Calculated properties

Compound	Space group	System	Functional	Remark	Result	experimental value
Cu2GaAlSeS3	P1	-	PET-OMat-S (machine-learned potential)	-	transverse sound velocity vt of the polycrystalline aggregate 2.820 km/s; Debye temperature from elastic wave velocities 347.4 K	-
MgCdZn2Te4	P-42m	-	DFT (r2SCAN)	without LO-TO splitting	ω_max(Γ) 265 cm^-1	-
HfZr2Cu	P4/mmm	on the lattice of HfZr2Ag	HISS	-	calculated VBM–CBM gap 0.00 eV	-
CoPd2Al3	P4/mmm	-	hybrid DFT (HSE06)	doubtful: it relaxed to a cell whose proportions differ from the given one's by over 8%	net magnetization 0.24 μB/atom	-
AlO	Immm	-	AFQMC	-	atomisation energy per atom 5.775 eV per atom	-
Se (elemental selenium)	C2/m	under an applied pressure of 4 GPa	DFT (LDA)	doubtful; without LO-TO splitting	ω_max(Γ) 166 cm^-1	Se (trigonal selenium, P3121) at ambient pressure: highest zone-centre phonon 237 cm⁻¹ (single crystal, A1, Raman)
Ba2LiCu	P4/mmm	-	MS1	-	volume per atom 35.8 Å^3/atom	-
InGaSe3	Cc	-	PET-OMat-S (machine-learned potential)	-	K0 21 GPa	-
Zr3Ti3Ge2As	P-62m	-	PET-MAD-S 1.6 (machine-learned potential)	-	volume per atom 18.2 Å^3/atom	-
Ba2LuPO6	Fm-3m	-	MACE-MPA-0+D3(BJ) (machine-learned potential)	without LO-TO splitting	ω_max(Γ) 666 cm^-1	-
SrNb2Ir2	I4/mmm	-	HISS	-	average DOS within approximately ±0.2 eV of the Fermi level 0.437 states/eV per atom	-
Ir2AlSi	Fm-3m	-	hybrid DFT (HSE06)	-	calculated VBM–CBM gap 0.00 eV	-